First-principles data

r2SCAN+rVV10 gives Nb2Te3 (C2/m) a bulk modulus B$_{0}$ of 56 GPa.
r2SCAN+U predicts that AgNiInF6 (P-31c) has a bulk modulus B$_{0}$ of 52 GPa.